Simulation summary

According to MACE-MPA-0 (machine-learned potential), Al6N5P (space group Cm) has a Hill shear modulus of 79.34 GPa and a Hill-averaged Young's modulus of 204.0 GPa.

At the PET-OMat-S (machine-learned potential) level, YZnIn (space group Imma) shows a Hill shear modulus of 31.64 GPa and a Hill-averaged Young's modulus of 80.79 GPa.

At the PBEsol level, Ba2SnPbO6 (space group P4/mmm) (remark: doubtful) shows a Hill shear modulus of 79.93 GPa, a Hill-averaged Young's modulus of 198.1 GPa, an elastic stiffness coefficient c11 of 247.9 GPa, an elastic stiffness coefficient c12 of 65.42 GPa, an elastic stiffness coefficient c13 of 65.90 GPa and an elastic stiffness coefficient c33 of 247.6 GPa.

According to PBEsol, B2AsSb (space group P-4m2) has a Hill shear modulus of 103.3 GPa, a Hill-averaged Young's modulus of 241.1 GPa, an elastic stiffness coefficient c11 of 269.8 GPa, an elastic stiffness coefficient c12 of 23.00 GPa and an elastic stiffness coefficient c13 of 67.14 GPa.